{"compound": "AuAsO3", "space_group": "C2/m", "method": "r²SCAN+D3(BJ)", "computed energy separation between the highest filled and lowest empty states [eV]": 0.000}
{"compound": "Na2H4AlO4Cl", "space_group": "P4/nmm", "system": "N substituting for O, 1 in 16", "method": "GW (G0W0@r²SCAN)", "computed energy separation between the highest filled and lowest empty states [eV]": 5.242}